We ran DFT (r2SCAN) on monoclinic Rb2OsO2F4 in C2/m and found that its number of 4p electrons per rubidium atom in filled states is 6.0, its centre of gravity of the occupied Rb 4p states with respect to the top of the valence band is -9.39 eV, its number of 5d electrons per osmium atom in filled states is 5.1, its centre of gravity of the occupied Os 5d states with respect to the top of the valence band is -4.71 eV, its number of 2p electrons per oxygen atom in filled states is 4.7 and its centre of gravity of the occupied O 2p states with respect to the top of the valence band is -3.45 eV.

We ran r²SCAN+rVV10 on C22H24N4NiO8 in P-1 and found that its number of 2p electrons per nitrogen atom in filled states is 3.3, its centre of gravity of the occupied N 2p states with respect to the top of the valence band is -5.48 eV, its number of 1s electrons per hydrogen atom in filled states is 0.6, its centre of gravity of the occupied H 1s states with respect to the top of the valence band is -6.71 eV, its number of 3d electrons per nickel atom in filled states is 8.3 and its centre of gravity of the occupied Ni 3d states with respect to the top of the valence band is -1.37 eV.

When orthorhombic YSc2Ag in Immm is calculated with DFT (r2SCAN), the number of 4d electrons per yttrium atom in filled states is 2.2, the EF-referenced center of mass of the occupied Y 4d partial DOS is -1.32 eV, the number of 3d electrons per scandium atom in filled states is 1.8, the EF-referenced center of mass of the occupied Sc 3d partial DOS is -0.85 eV, the number of 4d electrons per silver atom in filled states is 9.7 and the EF-referenced center of mass of the occupied Ag 4d partial DOS is -5.30 eV.

When Pa2O4Te in R-3m is calculated with DFT (r2SCAN), the number of 5s electrons per tellurium atom in filled states is 1.7, the centre of gravity of the occupied Te 5s states with respect to the top of the valence band is -11.17 eV, the number of 5p electrons per tellurium atom in filled states is 4.2 and the centre of gravity of the occupied Te 5p states with respect to the top of the valence band is -2.41 eV.

We ran r²SCAN+U on Rb4CdNp3O12 in Im-3m and found that its number of 4p electrons per rubidium atom in filled states is 5.9, its centre of gravity of the occupied Rb 4p states with respect to the top of the valence band is -8.77 eV, its number of 4d electrons per cadmium atom in filled states is 9.9, its centre of gravity of the occupied Cd 4d states with respect to the top of the valence band is -6.87 eV, its number of 6d electrons per neptunium atom in filled states is 1.7 and its centre of gravity of the occupied Np 6d states with respect to the top of the valence band is -3.00 eV.

We ran DFT (r2SCAN) on orthorhombic Hg(OH)F (mercury hydroxyfluoride) in P212121 and found that its number of 2p electrons per fluorine atom in filled states is 5.7 and its centre of gravity of the occupied F 2p states with respect to the top of the valence band is -2.50 eV.

When CsCl-type strontium sulphide is calculated with DFT (r2SCAN), the number of 3p electrons per sulfur atom in filled states is 5.4 and the centre of gravity of the occupied S 3p states with respect to the top of the valence band is -1.81 eV.

We ran DFT (r2SCAN) on Au5ZnSn in P4/mmm and found that its number of 5d electrons per gold atom in filled states is 9.8, its EF-referenced center of mass of the occupied Au 5d partial DOS is -4.45 eV, its number of 3d electrons per zinc atom in filled states is 10, its EF-referenced center of mass of the occupied Zn 3d partial DOS is -7.71 eV, its number of 5s electrons per tin atom in filled states is 1.7 and its EF-referenced center of mass of the occupied Sn 5s partial DOS is -7.24 eV.

When Co(CH4N2S)2(SCN)2 in P-1 is calculated with r²SCAN+rVV10, the number of 1s electrons per hydrogen atom in filled states is 0.5, the centre of gravity of the occupied H 1s states with respect to the top of the valence band is -8.82 eV, the number of 3p electrons per sulfur atom in filled states is 4.4 and the centre of gravity of the occupied S 3p states with respect to the top of the valence band is -2.59 eV.

We ran DFT (r2SCAN) on tetragonal YRuSb2 in P4/nmm and found that its number of 4d electrons per yttrium atom in filled states is 2.1, its EF-referenced center of mass of the occupied Y 4d partial DOS is -2.81 eV, its number of 4d electrons per ruthenium atom in filled states is 7.6, its EF-referenced center of mass of the occupied Ru 4d partial DOS is -2.30 eV, its number of 5s electrons per antimony atom in filled states is 1.6 and its EF-referenced center of mass of the occupied Sb 5s partial DOS is -9.73 eV.

When tetragonal MgRu2Al2 in P4/mbm is calculated with DFT (r2SCAN), the number of 4d electrons per ruthenium atom in filled states is 7.8, the EF-referenced center of mass of the occupied Ru 4d partial DOS is -2.27 eV, the number of 3p electrons per aluminum atom in filled states is 2.2 and the EF-referenced center of mass of the occupied Al 3p partial DOS is -3.66 eV.

When RbNi2Se3 in R-3m is calculated with DFT (r2SCAN), the number of 4p electrons per rubidium atom in filled states is 6.0, the centre of gravity of the occupied Rb 4p states with respect to the top of the valence band is -11.50 eV, the number of 3d electrons per nickel atom in filled states is 8.7, the centre of gravity of the occupied Ni 3d states with respect to the top of the valence band is -1.47 eV, the number of 4p electrons per selenium atom in filled states is 4.6 and the centre of gravity of the occupied Se 4p states with respect to the top of the valence band is -3.09 eV.

We ran DFT (r2SCAN) on YZrAu6 in Pmm2 and found that its number of 4d electrons per yttrium atom in filled states is 2.3, its EF-referenced center of mass of the occupied Y 4d partial DOS is -3.28 eV, its number of 4d electrons per zirconium atom in filled states is 3.1, its EF-referenced center of mass of the occupied Zr 4d partial DOS is -2.87 eV, its number of 5d electrons per gold atom in filled states is 9.6 and its EF-referenced center of mass of the occupied Au 5d partial DOS is -4.82 eV.

We ran DFT (r2SCAN) on monoclinic Mg3Au2Ga4 in C2/m and found that its number of 5d electrons per gold atom in filled states is 9.7, its EF-referenced center of mass of the occupied Au 5d partial DOS is -5.38 eV, its number of 4s electrons per gallium atom in filled states is 1.3, its EF-referenced center of mass of the occupied Ga 4s partial DOS is -6.73 eV, its number of 4p electrons per gallium atom in filled states is 2.7 and its EF-referenced center of mass of the occupied Ga 4p partial DOS is -3.44 eV.

We ran DFT (r2SCAN) on orthorhombic Pu2Pt in Pnma and found that its number of 6d electrons per plutonium atom in filled states is 2.1, its EF-referenced center of mass of the occupied Pu 6d partial DOS is -2.50 eV, its number of 5f electrons per plutonium atom in filled states is 5.4, its EF-referenced center of mass of the occupied Pu 5f partial DOS is -1.03 eV, its number of 5d electrons per platinum atom in filled states is 8.8 and its EF-referenced center of mass of the occupied Pt 5d partial DOS is -3.83 eV.

When trigonal ZnMnAsO6 in P-31c is calculated with r²SCAN+U, the number of 4p electrons per arsenic atom in filled states is 1.1, the EF-referenced center of mass of the occupied As 4p partial DOS is -5.66 eV, the number of 2p electrons per oxygen atom in filled states is 4.9 and the EF-referenced center of mass of the occupied O 2p partial DOS is -3.03 eV.

We ran DFT (r2SCAN) on stannite copper cadmium germanium selenide and found that its number of 4p electrons per germanium atom in filled states is 2.2, its number of 4p electrons per selenium atom in filled states is 4.7 and its centre of gravity of the occupied Se 4p states with respect to the top of the valence band is -3.66 eV.

When Mg3HfCu8 in P3m1 is calculated with DFT (r2SCAN), the number of 5d electrons per hafnium atom in filled states is 3.5, the EF-referenced center of mass of the occupied Hf 5d partial DOS is -2.45 eV, the number of 3d electrons per copper atom in filled states is 9.8 and the EF-referenced center of mass of the occupied Cu 3d partial DOS is -3.25 eV.

When monoclinic Ca4BiAsBr2 in P2/m is calculated with r²SCAN+rVV10, the number of 6s electrons per bismuth atom in filled states is 1.8, the centre of gravity of the occupied Bi 6s states with respect to the top of the valence band is -9.90 eV, the number of 6p electrons per bismuth atom in filled states is 5.0, the centre of gravity of the occupied Bi 6p states with respect to the top of the valence band is -1.18 eV, the number of 4s electrons per arsenic atom in filled states is 1.8 and the centre of gravity of the occupied As 4s states with respect to the top of the valence band is -9.70 eV.

When tetragonal ZrAl2Ge in I4/mmm is calculated with DFT (r2SCAN), the number of 4d electrons per zirconium atom in filled states is 3.5, the EF-referenced center of mass of the occupied Zr 4d partial DOS is -2.73 eV, the number of 3p electrons per aluminum atom in filled states is 2.1, the EF-referenced center of mass of the occupied Al 3p partial DOS is -3.95 eV, the number of 4s electrons per germanium atom in filled states is 1.4 and the EF-referenced center of mass of the occupied Ge 4s partial DOS is -8.99 eV.

When hexagonal Ni2SnTe2 in P63/mmc is calculated with r²SCAN+rVV10, the number of 5s electrons per tellurium atom in filled states is 1.9, the EF-referenced center of mass of the occupied Te 5s partial DOS is -11.48 eV, the number of 5p electrons per tellurium atom in filled states is 4.2 and the EF-referenced center of mass of the occupied Te 5p partial DOS is -3.27 eV.

We ran DFT (r2SCAN) on tetragonal Zr5Pt in P4/mmm and found that its number of 4d electrons per zirconium atom in filled states is 3.1, its EF-referenced center of mass of the occupied Zr 4d partial DOS is -1.54 eV, its number of 5d electrons per platinum atom in filled states is 8.9 and its EF-referenced center of mass of the occupied Pt 5d partial DOS is -4.15 eV.

We ran DFT (r2SCAN) on Ba2Pd6GeB in R-3m and found that its number of 4p electrons per germanium atom in filled states is 3.2, its EF-referenced center of mass of the occupied Ge 4p partial DOS is -3.02 eV, its number of 2p electrons per boron atom in filled states is 2.5 and its EF-referenced center of mass of the occupied B 2p partial DOS is -3.98 eV.

When tetragonal TiNi9Ge2 in P4/mmm is calculated with DFT (r2SCAN), the number of 4p electrons per germanium atom in filled states is 3.1 and the EF-referenced center of mass of the occupied Ge 4p partial DOS is -4.96 eV.